Simulation summary

compound	case	method	remark	result
gaseous B(OH)2	-	ωB97M-V//PBE0-D3(BJ)	-	ground-state spin multiplicity (2S+1) 2
amorphous In-Ga-Zn oxide (In:Ga:Zn = 1:3:2)	nearest metal to an H on metal at an O vacancy holding one H (charge -1; with two electrons trapped on metals)	r2SCAN ΔSCF	not checked against measurements; a learned potential made the glass; without the cell's charged background, about 0.2 eV higher per unit of positive charge; some sites may ionize in a larger cell; some sites include a lasting rearrangement of the glass; most sites are probably less stable than at charge +1	Ga 2p XPS binding-energy shift from the element's average in the defect-free film (mean over 10 Ga-occupied sites) -0.15 eV; minimum Ga 2p core-level shift (CLS) across 10 Ga sites, referenced to the mean Ga binding energy in the defect-free film -0.46 eV; Ga 2p core-level shift (CLS) from the mean Ga 2p BE of the defect-free film, maximum across the 10 sites that are Ga 0.11 eV; mean Ga 2p binding-energy shift of the 7 sites coordinated by 3 O and 1 H, referenced to the mean for Ga in the defect-free film -0.21 eV; mean Ga 2p binding-energy shift of the 3 sites coordinated by 4 O and 1 H, referenced to the mean for Ga in the defect-free film -0.03 eV
amorphous carbon-doped silicon oxide (SiCOH) with a methyl/Si molar ratio of one third (represented by Si$_{30}$C$_{10}$O$_{55}$H$_{30}$)	reaction Si-CH3 + H2O → Si-OH + CH4 of one molecule with one Si-CH3 bond, at one 1.83 Å bond picked as typical, with the attacked Si bonded to O at 1.61, O at 1.63, O at 1.65 and C at 1.83 Å, and the leaving C to 3 H and 1 Si at angles of 110°, 111° and 112° to the bond	r2SCAN+rVV10	this method missed its lab check on reaction energies; the glass is a bond-switching model	Δ$_r$G at 25 °C and gas partial pressures of 1 bar each, with the by-product released as a gas -1.07 eV; Δ$_r$G at 400 °C and gas partial pressures of 1 bar each, with the by-product released as a gas -1.04 eV; Δ$_r$G at 900 °C and gas partial pressures of 1 bar each, with the by-product released as a gas -0.98 eV
Si	C$_{\mathrm{Si}}$ defect, minimum-energy configuration at every charge state	r²SCAN	-	principal value of the isotropic elastic dipole tensor, P, for q = 0 (positive = expansive) -15.2 eV
gas-phase dissociation GeMe2(SiH3) → GeMe2 + SiH3	-	B2GP-PLYP-D3(BJ)//ωB97X-D3(BJ)	not checked against measurements; a structure keeps a stray imaginary mode	dissociation energy at 0 K 1.95 eV
P substituting for Sc at the coincidence interface of Al3Sc(111) with O-terminated α-quartz SiO2(0001)	most stable site, one solute atom per 0.87 nm², matched at 3:4 surface cells, rotated by 30°, SiO2 strained by 1.7% and 1.7%	r²SCAN	an idealized interface, with no sites tried inside the SiO2; the partner has distorted; a lower structure may exist	closest P-Al separation at the solute atom 2.42 Å; closest P-Sc separation at the solute atom 2.52 Å; closest P-O separation at the solute atom 3.05 Å; Voronoi atomic volume of segregated P 18.9 Å^3
bare Ru(0001)	dichlorobis(cyclopentadienyl)hafnium adsorbed on a full inhibitor layer of bis(dimethylamino)dimethylsilane (bound by SiMe2(NMe2)2 → SiC6H17N2* + ½ H2; 1.9 per nm²), less one molecule per cell,, 1.57 nm² cell, gas at 10 Pa	transition-state theory on optB88-vdW//r2SCAN+rVV10	not checked against measurements; with estimated vibrations	log10(equilibrium coverage) of the molecularly adsorbed species at 250 °C, as a fraction of sites and with reactions neglected -1.9
ferroelectric orthorhombic (Pca2_1) HfO$_2$ with 6.25% uncompensated oxygen vacancies (per O site)	crossing pathway (O through the cation planes, via Pbcm), uniform ferroelectric switching in a Hf$_{32}$O$_{60}$ supercell at zero stress	r2SCAN+rVV10	not checked against measurements	energy barrier for polarization reversal 114.7 meV per formula unit; end-point energy difference of the switching path (final minus initial) at fixed dopant arrangement 0.0 meV per formula unit; c-axis spontaneous polarization, half the polarization change on switching 65.7 μC cm⁻²
hydroxylated rutile SnO2(110), with 4.7 terminal OH and 4.7 bridging OH per nm², after adsorbing 0.8 HF per nm²	removal of one surface atom as H2O(g), 1.29 nm² cell	RPBE//r2SCAN+rVV10	not checked against measurements; an upper bound; sensitive to the slab's thickness	removal energy of the most easily removed site found, with surface species providing any ligands 0.27 eV
bilayer of MoSSe (Se-Mo-S from the bottom) on MoSSe (S-Mo-Se from the bottom) in AbA BaB stacking	stacking notation starts at the bottom, capitals mark anions	rev-vdW-DF2 with spin-orbit coupling	not checked against measurements	E$_v$(Γ) vs. top-surface vacuum level -6.062 eV; fraction of the VBM probability density in layer 1 from the bottom 50 %; fraction of the VBM probability density in layer 2 from the bottom 50 %; conduction band edge E$_c$ at 0.55 of the Γ–K distance from the zone center, relative to the vacuum level on the upper side -4.820 eV; proportion of the conduction-band-edge state localised in layer 1 from the bottom 50 %; proportion of the conduction-band-edge state localised in layer 2 from the bottom 50 %
low quartz (SiO$_2$)	Va$_{\mathrm{O}}$–H$_{\mathrm{i}}$ complex, minimum-energy configuration at every charge state	HSE06	not checked against measurements	defect relaxation volume in charge state +1 at E$_F$ = E$_{VBM}$ -9.4 Å^3; relaxation volume for q = +1, E$_F$ at the CBM 7.5 Å^3; dΔE_f/dε for (001) in-plane biaxial strain (positive in tension), q = +1, ε$_F$ = 0 at the VBM 29 meV/%; strain derivative of the defect formation energy for uniaxial stress along [100] (tensile strain positive), charge state +1, E$_F$ at the VBM, minimum over defect orientations -13 meV/%; strain coefficient of the formation energy (tension positive) for uniaxial loading along [100] with free lateral relaxation, most positive over orientations, charge +1, Fermi level at E$_V$ 48 meV/%
surface reaction Mo(NH$_2$)I(ads) + H(ads) → Mo(NH$_2$)(ads) + HI(ads) on Mo/N-terminated β-Mo$_2$N(001)	-	harmonic transition-state theory on optB88-vdW//rev-vdW-DF2	the same calculation in rev-vdW-DF2 missed its lab check on barriers; the program warned about an electronic state; a much lower path may exist; no saddle, and the path may rise further	log10(k$_f$/s⁻¹) at 200 °C, per site at unit coverages -23.3; log10(k$_f$/s⁻¹) at 300 °C, per site at unit coverages -17.1; log10(k$_f$/s⁻¹) at 400 °C, per site at unit coverages -12.7; 300 °C reverse rate constant per site at unit coverages, log10(k/s⁻¹) 4.6
the reaction CCHC(CHC)CHC* → CCHCCHC* + CHC* on Co(0001)	-	optB88-vdW//rev-vdW-DF2	not checked against measurements	Δ$_r$E for separately adsorbed species 0.25 eV
amorphous oxide with a metal composition of In:Ga:Zn = 1:3:6	Zn atom (bonded to 4 O; 3.17 Å from the defect) at interstitial H (charge +1; as a hydroxyl; nearest metals Zn at 2.4 Å, Zn at 2.5 Å, Zn at 2.6 Å, Zn at 2.8 Å and Zn at 2.9 Å)	HSE06 on r2SCAN geometries	such values missed their lab check; a learned potential made the glass; includes a lasting rearrangement of the glass	nuclear quadrupole coupling constant C_Q of ⁶⁷Zn 32.0 MHz
dissociation of adsorbed MoOCl$_4$ into MoCl$_4$* and O* on Si-terminated Mo$_5$Si$_3$(110)	-	rev-vdW-DF2	this method puts whole depositions too far uphill; a bond is so stretched that an adsorbate may be little more than its pieces	Δ$_r$E for separately adsorbed species -1.01 eV
gas-phase dissociative ionization e⁻ + HfCl2(NMe2)2 → HfCl2(NMe2)⁺ + NMe2 + 2 e⁻	-	ωB97M-V//ωB97X-D3(BJ)	not checked against measurements	thermochemical threshold E$_{th}$(0 K) 10.96 eV